Sc2Y3B3N8 in Pm
functional: r2SCAN meta-GGA
conduction-band effective mass: 0.42 m0

InGa3O6 in Cm, -2% biaxial strain in the (010) plane
functional: DFT (PBE)
conduction-band effective mass: 0.21 m0

ordered In0.25Ga0.75Se in P3m1
functional: DFT-LDA
conduction-band effective mass: 0.07 m0

ordered Ge0.5Sn0.5O in P4mm
functional: rVV10
conduction-band effective mass: 0.31 m0

NbPb2ScO6 in Pmm2, uniaxial ε_[010] = +1.6%, ε_⊥ = 0
functional: TPSS
remark: doubtful
conduction-band effective mass: 0.85 m0

SnHf3O8 in P4/mmm
functional: DFT (PBE)
conduction-band effective mass: 0.36 m0

Pb3HfTi2O9 in Cmmm, at 4 GPa
functional: BLYP
remark: doubtful
conduction-band effective mass: 0.78 m0

AgLiCl2 in P4/mmm
functional: DFT (PBEsol)
conduction-band effective mass: 0.29 m0